DFT results

AlN2Nb (#156); GGA-PBE; cell volume per atom 12.1 Å^3/atom